With RPA (VASP), we obtain for oxygen adsorbed on a single atomic layer of platinum on palladium (111) subjected to +4% strain a differential O adsorption energy from 1/2 to 1 ML of -0.11 eV.

Calculations on O-covered Hf(0001) under a strain of +0.7% with BEEF-vdW (Quantum ESPRESSO, free layers: 2, k points: 12, layers: 4) yield a differential O adsorption energy from 1/2 to 1 ML of -5.15 eV.

With RPA (GPAW), we obtain for O* on the Mo monolayer of Mo/Rh/Os(0001) a differential O adsorption energy from 1/2 to 1 ML of -3.84 eV.

With RPA (VASP), we obtain for oxygen on a monolayer of Nb on Ir on Nb(110) at -2% strain a differential O adsorption energy from 1/2 to 1 ML of -4.01 eV.

Calculations on the O/Ru(1 ML)/Os/Ru(0001) system subjected to -2.5% strain with RPA (GPAW, free layers: 2, k points: 12, layers: 4, spin orbit: False) yield a differential O adsorption energy from 1/2 to 1 ML of -1.30 eV.

With the mean of r²SCAN and BEEF-vdW, we obtain for oxygen adsorbed on a single atomic layer of rhenium on ruthenium (0001) subjected to +2% strain a differential O adsorption energy from 1/2 to 1 ML of -3.05 eV and a ΔE_swap of the top two layers with O adsorbed of 0.055 eV per atom.

With r²SCAN (our DFT code, free layers: 2, k points: 12, layers: 4), we obtain for the O/Al(1 ML)/Pd/Al(111) system subjected to +2% strain a differential O adsorption energy from 1/2 to 1 ML of -5.69 eV.

Calculations on oxygen on a monolayer of Co on Rh(111) at -4% strain with BEEF-vdW (Quantum ESPRESSO, free layers: 2, k points: 12, layers: 4) yield a differential O adsorption energy from 1/2 to 1 ML of -1.40 eV.

With BEEF-vdW (Quantum ESPRESSO, free layers: 2, k points: 12, layers: 4), we obtain for oxygen adsorbed on a single atomic layer of cobalt on iridium (111) subjected to -4.8% strain a differential O adsorption energy from 1/2 to 1 ML of -1.71 eV.

Calculations on oxygen adsorbed on a single atomic layer of iridium on platinum (111) subjected to +3% strain with the mean of r²SCAN and BEEF-vdW yield a differential O adsorption energy from 1/2 to 1 ML of -1.31 eV and a ΔE_swap of the top two layers with O adsorbed of 0.14 eV per atom.

Calculations on oxygen adsorbed on a single atomic layer of ruthenium on rhodium (111) subjected to +0.7% strain with HSE06 (VASP, free layers: 2, k points: 12, layers: 6) yield a differential O adsorption energy from 1/2 to 1 ML of -1.78 eV.

Calculations on O-covered Cu(111) with HSE06 (VASP, free layers: 2, k points: 12, layers: 4) yield a differential O adsorption energy from 1/2 to 1 ML of 1.70 eV.